DFT results

Formula  System  Functional  Remark  Barrier to pass through the sheet from its deepest physisorption well [eV]
one NH3 molecule on a free-standing h-BN monolayer with a pore of four hexagons fused like pyrene (16 atoms removed), each of the 10 pore-edge atoms saturated by one H  two-sided asymmetry of the relaxed defect, with one side defined as upper  HSE06-D3(BJ) on r²SCAN+rVV10 geometries  r2SCAN+rVV10 missed its lab check on the few such cases measured; partly strain, at r2SCAN+rVV10's lattice constant  0.023